Simulation summary

r²SCAN+rVV10 run on Si(111) with one F on each top Si atom, etch step (*Si)3SiF + FNO(g) → (*Si)2SiF2 + *Si(NO) (FNO breaking the Si-Si back bond), in-plane supercell area: 1.15 nm2 (remark: a structure isn't fully relaxed; its electronic state is in doubt; the path was followed in a higher electronic state) finished: zero-point correction to the activation barrier (from an intermediate) = 0.03 eV
r²SCAN+rVV10 run on α-cristobalite SiO2(101) surface with 4.9 single silanol groups per nm², N atom (in C6H20InN3; bonded to H, 2 C and In; donating an H bond to O; one of 2 alike) of reacted In(NMe2)3 (turned into C6H20InN3 (with H2 from the slab, on O)), at a coverage of 0.61/nm² (remark: other products may be lower) finished: N–H bond length = 1.02 Å, N–C bond length = 1.47 Å, N–In bond length = 2.29 Å, H···O hydrogen-bond length (as donor) = 2.12 Å, perpendicular height above the outermost heavy atom of the adsorbate-free substrate = 1.5 Å
r²SCAN+rVV10//rev-vdW-DF2 run on CH2C(CH)CH2 adsorbed on Ru(0001) precovered with 12.6 O per nm², 1.59 nm² cell (remark: the same calculation in rev-vdW-DF2 missed its lab check on clean surfaces; the clean surface's cell may differ in width) finished: adsorption energy relative to that on the clean surface (positive = destabilized) = 1.62 eV
BEEF-vdW on rev-vdW-DF2 geometries run on bare monoclinic HfO2(-111), ordered monolayer of the sulfonic acid C6H6O3S (R-SO3H → RSO3* + H*, R = phenyl, H* on a surface anion), 4.58 molecules per nm², 2 per cell (remark: not checked against measurements) finished: SAM formation energy per molecule vs the unfunctionalized surface and gas-phase precursor (negative if exothermic) = -1.94 eV
DFT (PBEsol) run on single Co adatom on Ta(110) with both in-plane lattice constants reduced by 1.5% (remark: not checked against measurements; functionals disagree on its spin) finished: surface migration energy by the hopping mechanism, easiest direction = 0.532 eV
one-shot HSE06 on r²SCAN+rVV10 orbitals and geometries run on a free-standing (210) film of 3 cation layers cut from antipolar orthorhombic (Pbca) ZrO2, indexed on a 10.1 × 5.3 × 5.1 Å cell, bare (remark: not checked against measurements; it may have no barrier to the lower form; only metastable) finished: surface energy σ (mean of both faces) = 1.69 J/m², total energy relative to the bulk m-phase (P21/c) = 1354.9 meV per cation
DFT (r2SCAN) run on low-density non-crystalline InGaZnO4 (mass density 4.75 g/cm³), Zn atom (with a share of the trapped electrons; neighbours O at 1.87 and 1.95 Å; nearest metal Ga at 2.51 Å; 1.34 Å from the defect) at an O vacancy (charge 0; the missing O was bonded to 2 Ga and 1 Zn; nearest metals Zn at 1.3 Å, Ga at 1.6 Å, Ga at 1.7 Å, Ga at 3.5 Å and In at 3.8 Å) (remark: such values missed their lab check; a learned potential made the glass) finished: ⁶⁷Zn C_Q = 42.8 MHz, EFG asymmetry parameter η = 0.34
harmonic transition-state theory on RPBE//rev-vdW-DF2 run on N2H4* → NH2NH* + H* on Mo(110) precovered with 7.1 NH/nm², periodic surface cell of 1.12 square nanometres (remark: the layer rearranges into a lower form than its reference; the layer has a lower arrangement that the search missed; the layer rearranges into a higher form than its reference, and a lower one may exist; the search may have missed a lower arrangement of the layer) finished: log10(k_rev/s⁻¹) at 300 °C, per site at unit coverages = -2.1
LAK on r²SCAN geometries run on amorphous oxide of In and Zn in the atomic ratio 1:3, Zn atom (neighbours O at 1.91, 1.94 and 1.96 Å; nearest metal Zn at 2.97 Å; 2.37 Å from the defect) at an O vacancy (charge +1; the missing O was bonded to 4 Zn; nearest metals Zn at 1.9 Å, Zn at 2.1 Å, Zn at 2.3 Å, Zn at 2.4 Å and Zn at 3.4 Å) (remark: not checked against measurements; a learned potential made the glass; the structure isn't a minimum in HSE06; it may ionize in a larger cell; the isotropic part lacks core polarization; this form is never the stable one in HSE06) finished: ⁶⁷Zn isotropic hyperfine parameter A_iso = 11.3 MHz, ⁶⁷Zn hyperfine coupling Axx (smallest-magnitude principal value) = 8.4 MHz, principal ⁶⁷Zn hyperfine coupling constant of intermediate magnitude = 9.1 MHz, ⁶⁷Zn hyperfine tensor eigenvalue of greatest magnitude = 16.3 MHz
transition-state theory on rev-vdW-DF2//r²SCAN+rVV10 run on amorphous Ta2O5 surface bearing 4.7 OH groups per nm², reaction MoO2Br2 → MoO2Br* + Br*, 1.27 nm² supercell, gas pressure 10 Pa (remark: this method missed its lab check on sticking probabilities; a higher saddle may lie on the way; includes a surface proton's move; one patch of a glass that a learned potential made; other bonds change too; the saddle may be that of another motion; the slab has a lower form; with estimated vibrations) finished: log10(k/s⁻¹) from the adsorbed state at 250 °C = 11.6
rev-vdW-DF2 run on (0001)-oriented α-Al2O3 with a hydroxylated surface (15.3 bridging OH sites/nm²), band of the O-H stretch of hydrogen-bonded OH bonded to two Al (the lower in wavenumber of 2 such; one mode per cell) at the reacting site after the step O-H* + Hf(MeCp)2Me(OMe) → O-Hf(MeCp)2(OMe)* + CH4, slab model with a cell area of 1.4 nm² (remark: not checked against measurements; the product may have lower forms) finished: IR band intensity per simulation cell (electric field along the surface normal) = 220 km/mol
PBE0-D3(BJ)/SMD//B3LYP-D4 run on Si–O bond cleavage in Si(OSiH3)F2-OSiH3 (a cluster model of SiO2) by OH⁻ in aqueous solution, explicit solvation by 3 further H2O, 1 mol dm⁻³ etchant, by an associative mechanism (remark: this method missed its lab check) finished: Gibbs energy of activation at 25 °C taken as the largest increase from the reactants or any preceding minimum = 61.7 kJ/mol, log10 of the Eyring rate constant per bond (s⁻¹) at 25 °C and 1 M etchant = 2.0